First-principles data

Task: estimate the r2SCAN result for the (010) facet of β-strontium orthosilicate (top layer a half layer of Sr2O2, then Sr).
Answer: surface relaxation Δz of the outer Sr atoms (relative to the slab center, outward positive) -0.16 angstrom and surface relaxation Δz of the outer O atoms (relative to the slab center, outward positive) -0.10 angstrom

Task: estimate the r2SCAN result for a disordered solid solution of In0.75Y0.25N (P63mc, No. 186).
Answer: cell volume per atom 16 A^3/atom

Task: estimate the r2SCAN+rVV10 with HSE06 band edges result for Ag on In's site in Ag2InAlSe4 (I-4) (in the growth that favours it most) (remark: further charges may be stable).
Answer: E_form at the VBM (q = -1) 1.82 eV and E_form at the VBM (q = -2) 3.01 eV

Task: estimate the r2SCAN result for the (100) facet of CrLaS3 (Pnma, No. 62) (top layer S, then La).
Answer: azimuthally averaged tensile surface stress 0.9 N/m